## gas-phase dissociative ionization e⁻ + Ge(NHMe)(NEtMe) → Ge(NEtMe) + NHMe⁺ (rearranged) + 2 e⁻
CCSD(T)//ωB97X-D3(BJ) results
remark: not checked against measurements
minimum energy thermochemically required for the reaction at 0 K: 9.29 eV

## reaction Ni(CH2CHCH2)(Cp)* → Ni(cyclo[CCHCHCHCH])(CH2CHCH2)* + H* on Ni/Si-terminated NiSi(111) precovered with 3.5 CH3 per nm², surface cell area 1.16 nm²
harmonic transition-state theory on RPBE//rev-vdW-DF2 results
remark: the barrier may be far too high, as the path may not begin at the reactant's lowest pose; the layer rearranges into a higher form than its reference, and a lower one may exist; may be too fast, as any rise to the separated fragments isn't counted
log10 of the reactive uptake coefficient at 300 °C, excluding site blocking by the layer: -23.0

## h-boron nitride (space group P6_3/mmc, #194), O–Mg complex (O_N–Mg_B), at the measured lattice, charge +1, spin 1/2, about Cs symmetry, nucleus: N with 2 B at 1.42 to 1.43 Å and 1 Mg at 1.95 Å, with the most spin, mean of 2 alike
DFT-HSE06 results
p-orbital spin population in the atom's PAW sphere: 0.292 electrons

## chlorine-passivated Si0.5Ge0.5(100)-2×1 surface (one Cl on each dimer atom), O atom (in Cl2MoO2; bonded to Mo) of reacted MoO2Cl2 (turned into Cl3MoO2 (with Cl from the slab, on Si)), θ = 0.82 nm⁻²
r²SCAN ΔSCF on r²SCAN+rVV10 geometries results
remark: its lab check passed, but had no case like this; one random arrangement of the alloy; other products may be lower; less sure, as electrons probably drifted into a level that the hole pulls down
O 1s binding energy (referenced to the vacuum level of the adsorbate-free surface, calibrated to one measured line): 536.86 eV

## individual silver atom adsorbed on Si(111) whose outermost atoms are each terminated by one fluorine atom
transition-state theory on rev-vdW-DF2 with r²SCAN+rVV10's prefactor results
remark: the same calculation in r2SCAN+rVV10 missed its lab check on barriers; an idealized termination; only a scale, as the barrier is under 3 kT
per-path rate constant for hopping in the lowest-barrier direction at 250 °C: 1.6e+11 s⁻¹
per-path rate constant for hopping in the lowest-barrier direction at 400 °C: 2.6e+11 s⁻¹

## amorphous Si3N4 substrate covered with NH2 at 4.3 per nm² and NH at 4.3 per nm², etch step (*N)SiF3 + HF(g) + H2O(g) → *NH + H2O(g) + SiF4(g) (HF breaking the last Si-N back bond, with H2O as the proton's relay; once the site has reacted with 2 HF), Si center with bond distances of 1.58, 1.58 and 1.58 Å to F and 1.67 Å to N before reaction, 1.67 Å bond cleaved, 1.16 nm² simulation cell
r²SCAN+rVV10 results
remark: its edge-sharing tetrahedra may be unusually reactive; one patch of a glass that a learned potential made; one site of one small amorphous model; the surface is metastable, as it has a lower form
highest occupied energy level of the slab relative to vacuum after the reaction step and removal of any gaseous product: -4.44 eV
E_LUMO of the reacted slab (E_vac = 0, any gas product removed): -0.76 eV
outward surface dipole change per cell from before to after the step, with any gas-phase product removed: 0.45 e Å

## amorphous InGaZnO4 cooled from the melt at 270 K/ps, In atom (bonded to 5 O; to 6 O without the defect; 3.49 Å from the defect) at an O vacancy with one H 4.6 Å away (charge +1; as H on metal; the missing O was bonded to 1 In and 3 Zn; the metals nearest to the vacant site are Zn at 1.9 Å, Zn at 2.3 Å, In at 2.6 Å, Zn at 2.9 Å and Ga at 3.2 Å)
DFT-r2SCAN results
remark: such values missed their lab check, which had only other elements; a learned potential made the glass; includes a lasting rearrangement of the glass
¹¹⁵In nuclear quadrupole coupling constant (C_Q): 353 MHz
quadrupolar asymmetry parameter η_Q: 0.54

## an isolated pair of neutral Tc and Re atoms, lowest electronic state found, relative to the separate atoms
scalar-relativistic CCSD(T) results
remark: not checked against measurements
energy relative to the separated atoms at R = 0.35 Å: 10746.5 eV
energy relative to the separated atoms at R = 0.4 Å: 7359.1 eV

## NH3 on Se's site in free-standing monolayer 2H-WSe2
DFT-HSE06 results
remark: the same atoms are lower as another defect; such values missed their lab check
(+/0) CTL above the VBM: 0.54 eV
(+/0) CTL below the CBM: 1.54 eV
(+1/0) charge transition level relative to the vacuum level: -4.93 eV
(0/−) CTL above the VBM: 1.84 eV
(0/−) CTL below the CBM: 0.24 eV
(0/-1) charge transition level relative to the vacuum level: -3.63 eV

## the aqueous cleavage of the Ge-H bond of GeH3-H by F⁻ with NH4⁺, 3 further explicit waters, etchant at 1 mol/L, its parts already together, direct path with no adduct
r²SCAN-D4/SMD//B3LYP-D4 results
remark: this method missed its lab check; the change with temperature is unreliable; ωB97M-V's barriers for Ge and SiGe are far above those from measured etch rates
log₁₀(k_TST/s⁻¹) per bond (80 °C, [preassociated etchant] = 1 M): -8.2

## a shorted capacitor of polar (Pca21) Hf0.5Zr0.5O2 (111) between Ru(0001) electrodes, 6 cation planes thick, ordered alloy, hcp Ru strained to fit the film, abrupt single-domain model, polarization counted from cubic fluorite, with Ta in place of the metal of the electrode's first plane at its top interface, polarized toward the top interface
TASK on r²SCAN+rVV10 geometries results
remark: the same calculation in HSE06 missed its lab check; the film became distorted at an interface
electron barrier height for polarization directed away from the interface: 2.11 eV
electron injection barrier at the electrode to which the polarization points: 1.50 eV
hole barrier height for polarization directed away from the interface: 3.21 eV
depth of the valence-band maximum below the electrode Fermi level (P toward the interface): 3.82 eV

## gas-phase proton-transfer reaction W(OH)F5 + H2O → W(OH)2F4 + HF
ωB97X-D3(BJ) results
r_W–O (new bond in product 1): 1.84 Å
Mayer bond order of the first product's new tungsten–oxygen bond: 1.26
net atomic charge of W in the first product by Hirshfeld partitioning: 0.93 e
interatomic distance R(H-F) of the newly created bond in the second product: 0.93 Å
H-F Mayer BO (bond formed, product 2): 0.97

## reaction MoH2Cp2(g) + 2/3 Si3H8(g) → MoSi2(s) + 2 CpH(g) + 8/3 H2(g)
RPBE//rev-vdW-DF2 results
remark: this method missed its lab check, putting depositions too far uphill
electronic contribution to the reaction energy: -1.65 eV
reaction free energy at 200 °C with each gas at 1 bar: -3.37 eV
reaction free energy at 300 °C with each gas at 1 bar: -3.72 eV
reaction free energy at 400 °C with each gas at 1 bar: -4.06 eV

## Hf diffusion along the Σ5 (210)[001] symmetric tilt grain boundary in fcc Rh
RPBE results
remark: the same calculation in r2SCAN missed its lab check; may depend on the cell's width
activation energy for diffusion along [001] (including any defect formation energy): 2.11 eV
activation energy difference relative to bulk diffusion, along the easiest direction: -1.17 eV
activation energy in the easiest direction minus the bulk value, plus the segregation energy: -1.63 eV

## alpha-quartz silica, P–Hf complex (P_Si–Hf_Si), charge 0, spin 1/2, about C1 symmetry, nucleus: Si with 4 O at 1.60 to 1.63 Å, 3.14 Å from the atom with the most spin
DD-PBE0 on HSE06 geometries results
remark: this charge is never the stable one
N↑ − N↓ in the atom's Voronoi cell: 0.008 electrons

## surface decomposition of C2H6* to C2H5* + H* on the Si termination of Mo5Si3(110)
harmonic transition-state theory on RPBE//rev-vdW-DF2 results
remark: the barrier may be too low, as DFT didn't follow the whole path; the reactant is unbound in this method, so this means little
200 °C forward rate constant, log10(k/s⁻¹): -2.6
300 °C forward rate constant, log10(k/s⁻¹): -0.3
400 °C forward rate constant, log10(k/s⁻¹): 1.3